Computed values

| formula | space group | method | D(E) averaged from about 0.2 eV below to about 0.2 eV above E_F [states/eV per atom] |
|---|---|---|---|
| tetragonal PdSi | P4/nmm, tetragonal | r²SCAN+SOC | 0.229 |